HSE06 ΔSCF on r2SCAN+rVV10 geometries predicts that a surface Hf atom (bonded to 6 O, and to Cl of the adsorbate; 1.1 Å below the adsorbate-free surface's top heavy atom) beside the adsorbed product of the step O-H* + TaCl5 → O-TaCl4* + HCl on hydroxylated m-HfO₂(001) at a bridging OH coverage of 7.6 nm⁻² (coverage 0.95 × 10¹⁴ cm⁻²) (remark: its lab check passed, but had no case like this; the product may have lower forms; less sure for a transition metal in a compound) has a Hf 4f7/2 chemical shift referenced to the substrate's own Hf 4f7/2 line of 0.33 eV.